When an YZr4N4(001) slab (I4/m) (film thickness 4.5 Å) is calculated with hybrid DFT (HSE06), the vacuum work function is 2.25 eV.